Calculations on an N atom (bonded to C and W, and to Ta of the surface) of intact adsorbed W(NtBu)2(NMe2)2 on distorted form of the adsorbate-free c-TaN(100) surface (coverage 0.65 per nm²) with RPBE ΔSCF on r²SCAN+rVV10 geometries (remark: its lab check passed, but had no case like this; the thin slab distorts; the surface is metastable, as it has a lower form; the slab is probably too thin, so it may be 0.4 eV off; at best metastable, as a reacted form is lower; a bond of the surface opens) yield a N 1s binding energy (referenced to the Fermi level, calibrated to one measured line) of 397.65 eV and a N 1s relative binding energy (substrate line set to zero) of -0.80 eV. Calculations on the band of the symmetric Ir-Si stretch of SiH bonded to three Ir (mixed with the bend of IrH bonded to 9 Ir and Si; 2 modes per cell) at the reacting site after the step SiH2Cl* → SiH2* + Cl* (earlier: SiH2Cl2 dissociates at its bond to Cl) on bare Ir(111) surface (1.0 nm² cell) with r²SCAN+rVV10 (remark: one H had left the Si atom beforehand, which the equation doesn't show; the product may have lower forms) yield an average bond length for the stretching mode of 2.316 Å, a Cartesian force constant of the bonded pair projected onto the bond axis of 9.7 eV/Å² and a fraction of the band's vibrational character from the assigned motion of 50 %. With DFT (r2SCAN), we obtain for a freestanding 0.95-nm-diameter nanowire oriented along the [0001] direction of VSi2 (No. 180) (36 atoms per repeat, as V12Si24) (remark: not checked against measurements; magnetic here, unlike the bulk, perhaps spuriously) an excess energy with respect to bulk at 0 K of 0.705 eV atom⁻¹ and an energy relative to bulk, normalised to the nominal surface area (T = 0 K) of 2.15 J m⁻². Calculations on Si-site Se impurity at the 90-degree Shockley partial dislocation in Si (No. 227) (Burgers vector 1/6⟨112⟩, line along ⟨110⟩, glide plane (111), core structure: glide set, with the double-period reconstruction, one defect per 15.4 Å of line) with DFT (r2SCAN) (remark: this method missed its lab check) yield a defect–dislocation interaction energy, attraction counted as positive, Fermi energy 0.07 eV above the valence band edge of 0.51 eV and a defect–dislocation interaction energy, attraction counted as positive, Fermi energy 0.59 eV above the valence band edge of 1.04 eV. Calculations on an In atom (bonded to 5 O at 2.04 to 2.44 Å and 1 F at 2.30 Å; bonded to the added F; 1.3 Å into the amorphous InGaZnO4 from the interface) at an O vacancy with added F (charge +1; 0.5 Å into the amorphous SiO2 from the interface) in a stack of amorphous SiO2 on an amorphous InGaZnO4 substrate (structural model 2) with hybrid DFT (HSE06) (remark: one small model of the interface; includes a wider rearrangement of the stack) yield a q_In (IAO, ground state) of 1.30 e. With r²SCAN+rVV10, we obtain for the reaction Zn-O + H2S → Zn-SH + H-O of one molecule with one Zn-O bond in amorphous phase of InGaZnO4 (at one 2 Å bond picked for a low transition state, with the attacked Zn bonded to 4 O, and the leaving O to 1 Ga, 2 Zn and 1 In at angles of 111°, 120° and 122° to the bond, with the molecule beside it, before it reacts) (remark: a learned potential made the glass; other bonds change too) a distance between the attacked Zn and the leaving O of 2.70 Å, a distance between the attacked Zn and the S of the molecule of 3.36 Å, a distance d(S–H) between the molecule's S and the H being transferred of 1.37 Å and a d(O_leaving–H_transferred) of 2.07 Å. Calculations on the Si(Al)–Mg(Al) complex in sapphire (Al2O3) (charge -1, spin 1/2, about C1 symmetry, nucleus: O with 1 Si at 1.73 Å and 3 Al at 1.89 to 2.09 Å, 1.73 Å from the atom with the most spin) with DD-PBE0 on HSE06 geometries (remark: this charge is never the stable one) yield an isotropic part of the ¹⁷O hyperfine tensor of -86.1 MHz, an electron–nuclear dipolar coupling constant T for ¹⁷O (A∥ = A_iso + 2T) of -7.23 MHz and a spin-up minus spin-down electron count in the atom's Voronoi cell of 0.047 electrons. With r²SCAN+rVV10//rev-vdW-DF2, we obtain for the reaction CoCp(CO)2* → CoCp(CO)* + CO* on Co/Si-terminated CoSi(100) precovered with 20.5 Co per nm² (1.56 nm² cell) (remark: the same calculation in rev-vdW-DF2 missed its lab check on clean surfaces' barriers; the energy of spin polarization is rev-vdW-DF2's; no saddle was found on the path; the slab's lower magnetic state isn't used; the top lies below the separated reactants or products) a top of the proposed energy profile, with the gas-phase reactant as the zero of energy of -4.25 eV. Calculations on a C atom (in a molecule with no bond to the surface; bonded to 3 H and N; one of 10 alike) of intact adsorbed Ta(NMe2)5 on α-cristobalite SiO2(101) slab with single (Q3) silanols at a coverage of 4.9 nm⁻² (coverage 0.61 per nm²) with PBEsol ΔSCF on r²SCAN+rVV10 geometries (remark: not checked against measurements; at best metastable, as a reacted form is lower) yield a ΔBE(C 1s) referenced to C with 3 H neighbors and one N neighbor in gaseous Ta(NMe2)5 of -0.17 eV. With r²SCAN+rVV10, we obtain for a C atom (in C12H9Co2O6; bonded to 4 C) of reacted dicobalt hexacarbonyl tert-butylacetylene (split into C12H9Co2O6 (on Pt) and H (on Pt)) on pristine Pt(111) (coverage 0.94 per nm²) (remark: other products may be lower) a shortest C–C bond length of 1.52 Å, a longest C–C bond length of 1.54 Å and a height along the surface normal, measured from the adsorbate-free slab's topmost heavy atom of 3.1 Å. Calculations on the band of the O-H stretch of OH bonded to three Ti (one mode per cell) at the reacting site before the step O-H* + SiMe3(NMe2) → O-SiMe3* + HNMe2 on TiN(111):O (full layer at next-N sites) with H on 1 in 3 O (0.9 nm² cell) with r²SCAN+rVV10 (remark: not checked against measurements; an idealized termination) yield an IR intensity per cell with the field normal to the surface of 44 km/mol. Calculations on the complex formed by a vanadium-for-silicon substitution and a chlorine-for-carbon substitution in 4H-SiC (4H polytype, charge 0, spin 1, on the quasi-cubic site of C and the quasi-cubic site of Si, about Cs symmetry, nucleus: C with 3 Si at 1.84 Å and 1 V at 1.98 Å, 1.98 Å from the atom with the most spin, mean of 3 alike) with r²SCAN on HSE06 geometries yield a spin-up minus spin-down electron count in the atom's Voronoi cell of 0.003 electrons. With harmonic transition-state theory on rev-vdW-DF2, we obtain for W(cyclo-CCHCHCHCH)* → W* + cyclo-CCHCHCHCH* on W(110) (remark: this method missed its lab check on barriers; an adsorbate's ring lies on the surface, and has nearly left its metal; no saddle, and the path may rise further) a log₁₀ of the forward rate constant kf (s⁻¹) at 200 °C of 8.0, a log₁₀ of the forward rate constant kf (s⁻¹) at 300 °C of 8.7 and a log₁₀ of the forward rate constant kf (s⁻¹) at 400 °C of 9.2. Calculations on the Ti(Hf)–Sr(Hf) complex in monoclinic HfO2 (charge -1, spin 1/2, about C1 symmetry, nucleus: O with 3 Hf at 2.05 to 2.12 Å, 2.68 Å from the atom with the most spin) with r²SCAN on HSE06 geometries (remark: this charge is never the stable one) yield a spin-up minus spin-down electron count in the atom's Voronoi cell of 0.029 electrons. Calculations on the isolated-molecule (gas-phase) reaction Nb(N(CH3)2)5 + HCOOH → Nb(N(CH3)2)4(HCOO) + HN(CH3)2 with ωB97X-D3(BJ) yield a ΔrS(298 K, 1 bar) of 11.2 J/(mol K) and a ΣZPE(products) − ΣZPE(reactants) of 3.6 kJ mol⁻¹. Calculations on diffusion of the interstitial H in bulk C11b MoSi2 with DFT (r2SCAN) (remark: not checked against measurements) yield an activation energy for migration of 0.36 eV.